[RPBE//rev-vdW-DF2] the reaction SiH3Cl* → SiH3* + Cl* on Si-terminated C54-TiSi2(111) precovered with 4.4 CH3CH(CH3)O per nm², 1.36 nm² cell (remark: the layer has a lower arrangement that the search missed; the saddle has no imaginary mode on a rigid slab; the surface itself rearranges; counts from the reactant's rearranged layer; the top may be too high, as its layer is in a higher form than the reactant's; the search may have missed a lower arrangement of the layer; further bonds break past the saddle): transition-state energy referenced to the vapor-phase reactant = 1.68 eV, ΔE_TS relative to the clean surface (gas-phase reference for both) = 1.05 eV